Simulation summary

We ran PBEsol+DMFT on CrFe2GaC [P4/mmm] and found that its largest lasting moment of a d shell in the paramagnet is 1.293 μB and its largest instantaneous moment of a d shell is 2.349 μB. When Mg3La2Co2 [C2/m] is calculated with PBEsol+DMFT, the largest lasting moment of a d shell in the paramagnet is 0.361 μB, the largest instantaneous moment of a d shell is 1.469 μB and the mass enhancement of the quasiparticles is 1.387. When Pd substituting for Be in BeTe [F-43m] (1 in 27) is calculated with PBEsol+DMFT, the largest lasting moment of a d shell in the paramagnet is 0.098 μB and the largest instantaneous moment of a d shell is 0.589 μB. When Ti substituting for Cu in CuBS2 [I-42d] (10% Ti) is calculated with PBEsol+DMFT, the largest lasting moment of a d shell in the paramagnet is 2.468 μB and the largest instantaneous moment of a d shell is 2.662 μB. When HfZrV4 [F-43m] is calculated with PBEsol+DMFT, the largest lasting moment of a d shell in the paramagnet is 0.404 μB and the largest instantaneous moment of a d shell is 1.937 μB. When Fe substituting for Nb in Ta2NbO6 [P42/mnm] (1 in 4) is calculated with PBEsol+DMFT, the largest lasting moment of a d shell in the paramagnet is 3.904 μB and the largest instantaneous moment of a d shell is 3.943 μB. We ran PBEsol+DMFT on the point defect Cu_Ni (12-fold site) in LaZrNi8B2 [P6/mmm] (1-in-24 replacement) and found that its largest lasting moment of a d shell in the paramagnet is 0.113 μB and its largest instantaneous moment of a d shell is 1.044 μB. When a sheet of TaMoReS6 [Cm] (1 layer) is calculated with PBEsol+DMFT, the largest lasting moment of a d shell in the paramagnet is 0.053 μB and the largest instantaneous moment of a d shell is 1.709 μB. We ran PBEsol+DMFT on LiLaNiSn [F-43m] and found that its largest lasting moment of a d shell in the paramagnet is 0.031 μB and its largest instantaneous moment of a d shell is 0.999 μB. We ran PBEsol+DMFT on Nb16FeCo15Si16 [I-43m] and found that its largest lasting moment of a d shell in the paramagnet is 0.495 μB and its largest instantaneous moment of a d shell is 1.700 μB. When LaIrPd [Imma] is calculated with PBEsol+DMFT, the largest lasting moment of a d shell in the paramagnet is 0.020 μB, the largest instantaneous moment of a d shell is 0.784 μB and the mass enhancement of the quasiparticles is 1.011. When Ru3Al2Si [P2/m] is calculated with PBEsol+DMFT, the largest lasting moment of a d shell in the paramagnet is 0.099 μB, the largest instantaneous moment of a d shell is 1.402 μB and the mass enhancement of the quasiparticles is 1.149.